formula	symmetry	method	result
tetragonal Cd2OS	#122	r2SCAN+rVV10	ρ_calc 5.66 g/cm³; energy relative to competing phases 87 meV per atom; E_coh per atom 3.11 eV atom⁻¹
monoclinic B3NdO6	#15	r²SCAN	ρ_calc 4.46 g/cm³; energy relative to competing phases -14 meV per atom
tetragonal CuHg3Se4	#121	r2SCAN+rVV10	ρ_calc 7.75 g/cm³; energy relative to competing phases 42 meV per atom; E_coh per atom 2.34 eV atom⁻¹; electronic DOS g(EF) 0.41 per eV per atom
Ta8Ru	I4/mmm	r2SCAN+rVV10	ρ_calc 16.53 g/cm³; energy relative to competing phases 7 meV per atom; E_coh per atom 8.31 eV atom⁻¹; electronic DOS g(EF) 0.92 per eV per atom
cubic CSiTi3	#221	r²SCAN	ρ_calc 4.38 g/cm³; energy relative to competing phases 240 meV per atom; E_coh per atom 5.90 eV atom⁻¹; electronic DOS g(EF) 0.87 per eV per atom
tetragonal MgPt2Tb2	#127	r²SCAN	ρ_calc 11.03 g/cm³; energy relative to competing phases 37 meV per atom; electronic DOS g(EF) 0.66 per eV per atom
cubic CoGaSn	#216	r²SCAN	ρ_calc 8.09 g/cm³; energy relative to competing phases 127 meV per atom; E_coh per atom 3.61 eV atom⁻¹; electronic DOS g(EF) 0.64 per eV per atom
Ba4Nb6O19	I23	r2SCAN+rVV10	ρ_calc 5.35 g/cm³; energy relative to competing phases 63 meV per atom; E_coh per atom 6.69 eV atom⁻¹